Simulation summary

crystal	symmetry	case	theory	remark	result
Si7C3	Cm	Al substituting for Si (site 4 of 7), 1 in 21	HSE	-	D(E) averaged from about 0.4 eV below to about 0.4 eV above E$_F$ 0.043 states/eV per atom
tetragonal LaHf$_2$Pd$_9$ intermetallic	#123	substitutional vanadium impurity at the Hf site, 1 in every 4 substituted	GGA-PBEsol	-	substitutional energy 2.9 eV
monoclinic AlB$_3$N$_3$As	#6	substitutional C impurity at the N site (C$_{N}$) (site 3 of 3), 1 in every 12 substituted	r²SCAN	-	unit-cell parameter a 5.047 angstrom; lattice constant b 2.694 angstrom; length of lattice vector c 6.089 angstrom; mean dopant–neighbour distance over the 3 closest atoms 1.520 angstrom; volume change per atom 0.608 %
Na3H2I	-	(100) film, about 9 Å thick (on the ordered crystal's own axes), with Rb for the outermost Na	r²SCAN	-	calculated minimum direct band gap 3.322 eV
ThIrBi	F-43m	(110) surface, 9.6 Å film	GGA-PBEsol	-	conduction band minimum below the vacuum level 3.5 eV
orthorhombic CaLa$_2$Zn intermetallic	#71	-	PET-OMat-S (machine-learned potential)	-	ΔE$_f$ -0.1 eV per atom
SnPt2STe5	Cm	-	MS1	doubtful: it includes the strain energy of another functional's geometry	ΔE$_f$ -0.3 eV per atom
monoclinic BaRhPdBi$_2$ intermetallic	#11	-	HSE03	-	calculated electronic band gap 0.0 eV